{"formula": "ZnSiO3", "sg": "Cmme, No. 67", "case": "compare: mixture", "xc": "RPBE against the same mixture", "E_RPBE(compound) − E_RPBE(competing-phase mixture) [meV atom⁻¹]": 19}